Simulation summary

With r²SCAN+SOC, we obtain for the point defect v_Ti⁰ (site 1 of 2) in rhombohedral Ti6VMoC4 (R3m, rhombohedral) (24-atom cell) an electronic density of states near the Fermi level (within about 0.4 eV) of 0.603 states/eV per atom.
Calculations on tetragonal Mg2Ru2Sn(100) surface (P4/mbm, tetragonal) (6.6 Å film) with SG4 yield an electronic density of states near the Fermi level (within about 0.2 eV) of 1.010 states/eV per atom.
Calculations on the point defect C_N⁰ (site 3 of 3) in monoclinic Hf6CN5 (P2/m, monoclinic) (24-atom cell) with r²SCAN+rVV10 yield an electronic density of states near the Fermi level (within about 0.4 eV) of 0.218 states/eV per atom.
With r2SCAN meta-GGA, we obtain for the point defect Ag_Sn⁰ (site 1 of 2) in monoclinic Ag2Sn3Se8 (C2/m, monoclinic) (26-atom cell, from the pure elements) (remark: doubtful: it includes the strain energy of another functional's geometry) a formation energy of 0.8 eV.